First-principles data

| Formula | Case | Theory | Remark | Result |
|---|---|---|---|---|
| a-HfO2 with F coverage of 6.7 nm⁻² | N atom (bonded to 2 C and Hf; one of 2 alike) of intact adsorbed Hf(NMe2)4, surface concentration Γ = 0.84 nm⁻² | PBEsol ΔSCF on r2SCAN+rVV10 geometries | its lab check passed, but had no case like this; one small patch, and a learned potential made the glass; the surface is metastable, as it has a lower form | core-level N 1s binding energy (from the vacuum level of the adsorbate-free surface, calibrated to one measured line) 403.90 eV |
| non-crystalline Ta2O5 carrying 4.7 OH per nm² of surface | N atom (in C9H17N2Zr; bonded to 2 C and Zr; one of 2 alike) of the adsorbed product of the step O-H* + ZrCp(NMe2)3 → O-Zr(C5H5)(NMe2)2* + HNMe2, surface concentration Γ = 0.79 nm⁻² | r2SCAN ΔSCF on r2SCAN+rVV10 geometries | its lab check passed, but had no case like this; one small patch, and a learned potential made the glass; the surface is metastable, as it has a lower form; the product may have lower forms | core-level N 1s binding energy (from the vacuum level of the adsorbate-free surface, calibrated to one measured line) 402.66 eV |
| bare β-Si3N4(10-10) | surface N atom (bonded to N and 2 Si; 0.1 Å below the adsorbate-free surface's top heavy atom; one of 2 alike) beside intact adsorbed O3, coverage 0.76 per nm² | HSE06 ΔSCF on r2SCAN+rVV10 geometries | its lab check passed, but had no case like this; a bond of the surface opens; less sure, as electrons probably drifted into a level that the hole pulls down | core-level N 1s binding energy (from the vacuum level of the adsorbate-free surface, calibrated to one measured line) 404.27 eV; core-level N 1s binding-energy shift (relative to the substrate's own line) 0.68 eV |
| Si0.5Ge0.5(100)-(2×1), with one Cl on each dimer atom | N atom (in C8H24HfN4; bonded to 2 C and Hf; one of 3 alike) of reacted Hf(NMe2)4 (turned into C8H24ClHfN4 (with Cl from the slab, on Si)), coverage 0.82 per nm² | PBEsol ΔSCF on r2SCAN+rVV10 geometries | its lab check passed, but had no case like this; one random arrangement of the alloy; other products may be lower | core-level N 1s binding energy (from the vacuum level of the adsorbate-free surface, calibrated to one measured line) 402.93 eV |
| Ti3AlC(001)/m-HfO2(001)/Ti3AlC(001) stack | added N atom (bonded to 6 Ti at 2.00 to 2.08 Å; 2.1 Å into the electrode from the electrode's outer plane) at N on C's site (2.1 Å into the electrode from the electrode's outer plane) in a stack | r2SCAN ΔSCF | atoms' shifts narrowly missed their lab check; one small model of the interface; the stack's own moments are left out | core-level N 1s binding energy (from the Fermi level, calibrated to one measured line) 397.24 eV |
| adsorbate-free Mo(110) | N atom (bonded to 2 C and Si) of intact adsorbed SiH2(NMe2)2, surface concentration Γ = 0.89 nm⁻² | RPBE ΔSCF on r2SCAN+rVV10 geometries | its lab check passed, but had no case like this | core-level N 1s binding energy (from the Fermi level, calibrated to one measured line) 398.43 eV |
| TaN(100) (cubic, clean, distorted) | surface N atom (bonded to 4 Ta, and to Si of the adsorbate; 0.4 Å above the adsorbate-free surface's top heavy atom) beside reacted SiMe3(OMe) (split into C3H9Si (on N) and CH3O (on Ta)), surface concentration Γ = 0.65 nm⁻² | PBEsol ΔSCF on r2SCAN+rVV10 geometries | its lab check passed, but had no case like this; the thin slab distorts; the surface is metastable, as it has a lower form; the slab is probably too thin, so it may be 0.4 eV off; other products may be lower | core-level N 1s binding energy (from the Fermi level, calibrated to one measured line) 398.20 eV; core-level N 1s binding-energy shift (relative to the substrate's own line) -0.44 eV |
| adsorbate-free Rh(111) | N atom (in CH3N; bonded to C, and to 3 Rh of the surface) of the adsorbed product of the step NMe2* → NMe* + CH3* (earlier: NMe2 is adsorbed alone), surface concentration Γ = 1.01 nm⁻² | RPBE ΔSCF on r2SCAN+rVV10 geometries | its lab check passed, but had no case like this; the product may have lower forms | core-level N 1s binding energy (from the Fermi level, calibrated to one measured line) 398.09 eV |